Computed values

We ran r2SCAN meta-GGA on Ti5O (C2/c) and found that its density is 4.75 g/cm³, its energy above competing phases is 12 meV/atom, its cohesive energy is 5.39 eV/atom and its states at Fermi level is 0.64 per eV per atom.
We ran r2SCAN meta-GGA on Al8BC5 (R-3m) and found that its density is 2.88 g/cm³, its energy above competing phases is 59 meV/atom, its cohesive energy is 5.37 eV/atom and its states at Fermi level is 0.22 per eV per atom.